DFT results

zincblende GaP (F$\bar{4}$3m, no. 216), interstitial sodium ($\mathrm{Na_{i}}$) diffusion, path: the lowest for long-range travel, charge +1
functional: r2SCAN
remark: a rival form or path lies close; not checked against measurements
lowest principal value of the saddle's elastic dipole less the ground state's orientation average (positive if it expands the crystal): -4.0 eV
middle principal value of the saddle's elastic dipole less the ground state's orientation average (positive if it expands the crystal): 6.2 eV
highest principal value of the saddle's elastic dipole less the ground state's orientation average (positive if it expands the crystal): 6.2 eV

amorphous SiO$_2$ film surface with an areal OH density of 4.1/nm², reaction O-H* + MoCp2H2 → O-MoH2(C5H5)* + CpH (MoCp2H2 = bis(cyclopentadienyl)dihydridomolybdenum), 10 Pa gas pressure, 1.45 nm² cell
functional: transition-state theory on rev-vdW-DF2//r²SCAN+rVV10
remark: this method missed its lab check on sticking probabilities; one patch of a glass that a learned potential made; the adsorbed and transition states count from slightly different forms of the surface; the reference surface relaxed to a lower form; the slab has a lower form; with estimated vibrations
log10 of the rate constant of the reaction from the adsorbed state in s⁻¹ (250 °C): 2.9

H⁻ + SO$_2$(OH) dissociation channel of the weakly bound gas-phase adduct SO(OH)$_2$⁻, parent molecule: sulfurous acid
functional: ωB97M-V//ωB97X-D3(BJ)
remark: not checked against measurements
dissociation energy at 0 K: 4.92 eV

single Sn atom on freestanding pristine monolayer InSe
functional: RPBE on r²SCAN+rVV10 geometries
remark: not checked against measurements
barrier to pass through the sheet from where it lands: 1.80 eV

wurtzite Ga0.75Sc0.25N with In on 16.7% of the cation sites, stress-free, one quasi-random Ga28Sc12In8N48 cell, single domain
functional: PBEsol
remark: not checked against measurements
piezoelectric constant e33: 1.44 C/m²
piezoelectric constant e31: -0.53 C/m²
piezoelectric constant e15: -0.29 C/m²
piezoelectric constant e31,f of a clamped film: -1.21 C/m²

the reaction NH2NH* → NHNH* + H* on Rh(111)
functional: rev-vdW-DF2
remark: this method missed its lab check
activation barrier from the adsorbed reactant: 1.06 eV

wurtzite AlN with Ca on 16.7% of the cation sites and Ti on 16.7% of the cation sites, (0001) film at -2% biaxial strain, one quasi-random Al32Ca8Ti8N48 cell, single domain
functional: r2SCAN
remark: not checked against measurements
elastic constant C11: 305 GPa
elastic constant C12: 146 GPa
elastic constant C13: 118 GPa
elastic constant C33: 281 GPa
elastic constant C44: 75 GPa

bare W(110) surface, Mo(CO)6 adsorbed on a full inhibitor layer of butylphosphonic acid (bound by BuPO3H2 → PC4H10O3* + ½ H2; 5.4 per nm²), less one molecule per cell,, 1.48 nm² supercell
functional: r²SCAN+rVV10
remark: the reference layer relaxed to a lower form
shortest distance from the molecule's O to an inhibitor's H: 2.51 Å
height of the precursor's Mo above the undisturbed layer's top heavy atom: 2.1 Å
net Bader charge of the adsorbed molecule: -0.20 e

diamond-cubic Ge, pair made of a monovacancy and the hydrogen interstitial, total magnetic moment 1 μB for q = 0 and 0 μB for q = -1
functional: DD-r²SCAN
remark: the spin is unsure
transition level above valence band (0/-1): 0.16 eV
transition level below conduction band (0/-1): 0.54 eV

short-circuited Ru(0001)/Hf$_{0.5}$Zr$_{0.5}$O$_2$(111)/Ru(0001) capacitor with a polar Pca2_1 film, 6 cation planes thick, ordered alloy, hcp Ru strained to fit the film, abrupt single-domain model, polarization counted from cubic fluorite, polarized from bottom to top, with one added O atom just above cation plane 5 from the bottom (by its place in the cubic fluorite), one per 45 Å², neutral cell, planes counted from the interface that the polarization points away from
functional: r²SCAN+rVV10
remark: not checked against measurements
mean cation Bader charge in cation plane 1: 2.57 e
mean cation Bader charge in cation plane 2: 2.67 e
mean cation Bader charge in cation plane 3: 2.67 e
mean cation Bader charge in cation plane 4: 2.67 e
mean cation Bader charge in cation plane 5: 2.66 e
mean cation Bader charge in cation plane 6: 2.51 e

aqueous conversion of [In(C2H7NO)(H2O)4]³⁺ (octahedral, singlet, ligand bound by 1 alcohol OH and 1 amine N, protonated at coordinated alcohol O) to [In(C2H8NO)(OH)(H2O)5]³⁺ (pentagonal bipyramidal, singlet, ligand bound by 1 alcohol OH, protonated at amine N and coordinated alcohol O), balanced by liquid water; ligand, in any protonation state: ethanolamine
functional: ωB97M-V/SMD//B3LYP-D4 with 12 explicit outer waters and a learned potential's vibrations
remark: not checked against measurements; unsure by about 10 kJ/mol; a structure keeps a stray imaginary mode
standard Gibbs energy change at 25 °C: 22.0 kJ/mol

ordinary oxygen site in the vicinity of the interface of amorphous HfO$_2$ on amorphous InGa$_3$Zn$_2$O$_8$, 3.4 Å into the amorphous HfO2 from interface 1, total charge +1, reaction: O-H → H on another O, sought towards the channel's middle
functional: HISS + transition-state theory with a kT/h prefactor
remark: one path at one site in one model; an end point may not be fully relaxed; may include a change elsewhere in the stack; not checked against measurements
log10 of the zero-point-corrected forward rate per second (at 125 °C): 5.4
log10 of the zero-point-corrected forward rate per second (at 400 °C): 8.7

gaseous TaI, name: tantalum monoiodide
functional: ωB97M-V//ωB97X-D3(BJ)
remark: a ground state's spin is unsure
Ta 5d share of the orbital emptied by vertical ionization: 82 %
I 5p share of the orbital emptied by vertical ionization: 12 %
share of the orbital emptied by vertical ionization that lies outside the free atoms' occupied shells: 6 %
root-mean-square radius of the orbital emptied by vertical ionization: 1.6 Å

a free-standing (110) film of 6 cation layers cut from tetragonal (P42/nmc) ZrO2, indexed on a 3.6 × 3.6 × 5.2 Å cell, with 2 × (O replaced by NH) on each face per 26 Å² cell
functional: r²SCAN+rVV10
remark: not checked against measurements; it may have no barrier to the lower form; sensitive to the arrangement of H; only metastable; the k-mesh can miss a band edge
electron affinity (from the bulk band edge, mean of both faces): 1.61 eV

Ga$_5$Ca$_3$ (Cmcm, no. 63), structure optimized with r2SCAN, axes chosen so that c > b > a
functional: LAK
mean Fermi velocity: 5.78 ×10⁵ m/s

GeF$_2$(OH) + F⁻ channel of DEA to gaseous GeF$_3$(OH)
functional: CCSD(T)//ωB97X-D3(BJ)
remark: not checked against measurements
thermochemical threshold energy at 0 K: 2.15 eV